Within hybrid DFT (HSE06), an N vacancy near the interface of SiO2 on GaN(1-100) (3.4 Å into the GaN from interface 2, at a site bonded to 4 Ga) (remark: one site in one model; a metastable level; this method missed its lab check) is found to have an E(+2/+1) − EV, with EV of amorphous SiO₂ of 1.76 eV and a (+2/+1) charge transition level below the CBM of amorphous SiO₂ of 5.71 eV.
C in place of Si close to the boundary between the SiO₂ film and the 4H-SiC(11̄00) substrate (1.1 Å into the 4H-SiC from interface 1, at a site bonded to 3 C + 1 O) was studied in hybrid DFT (HSE06) (remark: one site in one model; one charge is only metastable; this method missed its lab check), where its E(0/-1) − EV, with EV of amorphous SiO₂ equals 5.82 eV, its (0/-1) charge transition level below the CBM of amorphous SiO₂ equals 1.65 eV, its thermodynamic transition level ε(0/-2) relative to the 4H-SiC valence band maximum equals 3.51 eV, its ε(0/-2) relative to the conduction band minimum of 4H-SiC, measured downward equals -0.37 eV, its E(0/-2) − EV, with EV of amorphous SiO₂ equals 5.66 eV and its (0/-2) charge transition level below the CBM of amorphous SiO₂ equals 1.82 eV.